Ni6HfGe4 (P-6m2), neutral Ge vacancy (6-fold site), 33-atom cell; mBEEF; average DOS within approximately ±0.4 eV of the Fermi level 0.536 states/eV per atom
Hf4TiCN4 (I4/m, No. 87), neutral native N interstitial (N(i)), 30-atom cell; TASK; average DOS within approximately ±0.4 eV of the Fermi level 0.300 states/eV per atom
rock-salt NbC, Nb-site Pt (PtNb), 1 in 27; r2SCAN; average DOS within approximately ±0.4 eV of the Fermi level 0.385 states/eV per atom
CoGa5 (I4/mcm, No. 140), neutral Ga-site vacancy (VGa) (9-fold site), 24-atom cell; r2SCAN+rVV10; average DOS within approximately ±0.4 eV of the Fermi level 0.362 states/eV per atom